We ran GGA-PBEsol on the tetragonal Zn5S4Se(100) surface (I-4m2, no. 119) (7.7 Å film) and found that its ionization energy is 5.87 eV.
We ran HISS on the orthorhombic AlGaNP(110) surface (Pmc21, no. 26) (9.1 Å film) and found that its ionization energy is 6.09 eV.
We ran rVV10 on a sheet of AlPSiS (P3m1) (1 layer) (remark: doubtful) and found that its ionization energy is 6.36 eV.
We ran HSE06 on the trigonal KCs2I3(11-20) surface (P-3m1, no. 164) (10.5 Å film) and found that its ionization energy is 5.89 eV.
When a sheet of NiO2 (R-3m) (1 layer) is calculated with r2SCAN+D3(BJ), the ionization energy is 8.76 eV.
When the (100) surface of La2WO6 (Pmn21) (11.0 Å film) is calculated with HSE06, the ionization energy is 7.99 eV.
We ran LDA on the monoclinic IrSbP(010) surface (P21/c, no. 14) (6.2 Å film) and found that its ionization energy is 5.21 eV.
When the orthorhombic Zn2Hg2CdSe5(010) surface (Imm2, no. 44) (6.3 Å film) is calculated with GGA-PBEsol, the ionization energy is 5.29 eV.